The reaction O-Ga(NMe2)2* + H → O-Ga(NMe2)(NMeCH2)* + H2 (hydrogen abstraction by a radical; following O-H* + Ga(NMe2)3 → O-Ga(NMe2)2* + HNMe2; the grafted Ga is bonded to one O and one OH of the surface) on α-cristobalite SiO₂(101) with single silanols (one OH per surface Si) at 4.9 per nm² (1.63 nm² surface cell) was studied in ωB97M-V//r²SCAN+rVV10 (remark: not checked against measurements), where its adsorption energy before reaction (negative if bound) equals 0.15 eV, its reaction energy (from the separated reactants to the separated products) equals -0.57 eV, its reaction energy (from the separated reactants to the separated products, at the best site found) equals -0.66 eV and its reaction energy (from the separated reactants to the adsorbed products, before desorption) equals -0.50 eV.

Within r²SCAN+rVV10, a free-standing HfO₂ slab (parent phase: polar orthorhombic Pca21, orientation: (101), cation layers: 8) (polar direction c, surface excess of 3 O per 36 Å² on each side, as peroxo species) (remark: not checked against measurements; the k-mesh can miss a band edge) is found to have an ionisation energy (polarization's positive face) of 5.19 eV, an electron affinity (polarization's negative face) of 5.58 eV and a theoretical band gap (counting any surface states) of 1.80 eV.

The etch step Cl(g) → Cl (on its neighbour Si), with the surface's C-Si (the named bond) parted (the first reaction of Cl• near the C-Si dimer bond of (*Si)2(*SiCl)CCl; C in place of the reacting Si atom) on Si(100)-(2×1), with one Cl on each dimer atom (1.18 nm² cell) was studied in HSE06-D3(BJ)//r²SCAN+rVV10 (remark: this method missed its lab check on barriers; another bond may react more easily; semilocal DFT tends to lower or remove radicals' barriers; the etchant has already bound at the start; the saddle may be that of another motion), where its activation barrier (from an intermediate) equals 0.73 eV.

Within PBEsol on HSE06 geometries, the Ag-Mg pair (Ag_Zn–Mg_Zn) in wurtzite zinc oxide (charge +1, spin 1, about C1 symmetry, nucleus: O with 1 Mg at 1.93 Å, 2 Zn at 1.98 to 2.00 Å and 1 Ag at 2.09 Å, 2.09 Å from the atom with the most spin) is found to have an isotropic ¹⁷O hyperfine coupling a of -4.73 MHz, an axial ¹⁷O hyperfine coupling b (A∥ = a + 2b) of -8.39 MHz and a net spin on the atom (in its Voronoi cell) of 0.150 electrons.

Within RPBE//rev-vdW-DF2, CH₂CH on η2-CuAl(001) with mixed Al/Cu termination (cell axes ordered b < c < a) (remark: the same calculation in rev-vdW-DF2 missed its lab check) is found to have a formation energy (against CH4(g) and H2(g)) of 2.65 eV.

a substrate-free HfO₂ film 6 cation layers thick, cut parallel to the (001) plane of the antipolar Pbca crystal (hkl for a 10.0 × 5.2 × 5.0 Å cell, bare, 2 × (Hf → La) and 1 V_O per 52 Å² cell, dopants mid-slab) was studied in LDA on r²SCAN+rVV10 geometries (remark: not checked against measurements), where its solution energy (taking up hexagonal La2O3 and giving off monoclinic HfO2) equals 0.509 eV per La and its magnitude of the change on doping in the vacuum-level step equals 0.08 eV.

Within r²SCAN, an O atom (bonded to 4 Zn; 3.19 Å from the defect) at an O vacancy (charge 0; the missing O was bonded to 1 Ga and 2 Zn; nearest metals Ga at 1.5 Å, Zn at 1.5 Å, Zn at 1.9 Å, Ga at 3.0 Å and Zn at 3.3 Å) in a-GaZnO (Ga:Zn = 1:2) (remark: such values missed their lab check; a learned potential made the glass) is found to have a quadrupole coupling C_Q of ¹⁷O of 0.47 MHz and a field-gradient asymmetry η of 0.29.

gaseous Si(CF3)4 (name: tetrakis(trifluoromethyl)silane) was studied in binary-encounter-Bethe (BEB) theory on G0W0 levels//ωB97X-D3(BJ) (remark: this method missed its lab check), where its peak total electron-impact ionization cross section equals 21.5 Å².

Within r²SCAN, an O atom (bonded to 3 In and 1 Zn; 3.69 Å from the defect) at interstitial H (charge -1; as H on metal; nearest metals In at 1.8 Å, In at 2.1 Å, In at 2.4 Å, Zn at 3.0 Å and Zn at 3.1 Å) in a-InZnO (In:Zn = 2:1) (remark: such values missed their lab check; a learned potential made the glass; usually not the lowest form at this charge) is found to have a quadrupole coupling C_Q of ¹⁷O of 4.07 MHz and a field-gradient asymmetry η of 0.42.

Within r²SCAN, N on O's site next to interstitial H in cubic Y2O3 in Ia-3 (charge 0, C1 symmetry, local vibrational mode: the 2nd highest of 3, a bend or wag of H across its bond to N) is found to have a harmonic wavenumber of 898 cm-1 and a harmonic wavenumber (¹⁵N in place of ¹⁴N at the defect's N) of 898 cm-1.

Within rev-vdW-DF2, a cyclopentadienyl (Cp) adlayer on Rh(100) (surface cell area 1.82 nm²) is found to have a work function (0.6 per nm²) of 4.90 eV, a mean Bader charge per adsorbate (0.6 per nm²) of -0.15 e, a work function (1.1 per nm²) of 4.50 eV, a mean Bader charge per adsorbate (1.1 per nm²) of -0.18 e, a work function (1.7 per nm²) of 4.21 eV and a mean Bader charge per adsorbate (1.7 per nm²) of -0.22 e.

Within r²SCAN+rVV10, a wurtzite Al₀.₆₇Sc₀.₃₃N(0001) film sandwiched between two Pt(111) electrodes under short-circuit boundary conditions (8 cation planes thick, ordered alloy with zigzag chains of the rarer cation, fcc Pt strained to fit the film, abrupt single-domain model, polarized from bottom to top, with one added H atom in the layer of cation plane 6 from the bottom, one per 55 Å², neutral cell) (remark: not checked against measurements) is found to have a distance from the added H to the nearest Sc (after relaxation) of 2.19 Å, a distance from the added H to the nearest N (after relaxation) of 1.03 Å and a distance from the added H to the nearest Al (after relaxation) of 2.10 Å.